Simulation summary

- Co1 Fe3 Mn1 Ni3 (space group Pmm2, orthorhombic), external pressure of 9 GPa: DFT-r2SCAN density of electronic states g(E) within roughly 0.4 eV on either side of the Fermi level 0.778 states/eV per atom, spin polarisation of the electronic states near the Fermi level -62.87 %, highest spin magnetic moment among all atomic sites 3.343 Bohr magnetons
- CsRbOs4O12 (space group I-4m2): DFT-r2SCAN density of electronic states g(E) within roughly 0.4 eV on either side of the Fermi level 0.528 states/eV per atom